tantalum molybdenum telluride (TaMo2Te6) (P-6m2, no. 187) was studied in HSE06, where its theoretical bandgap energy equals 0.00 eV.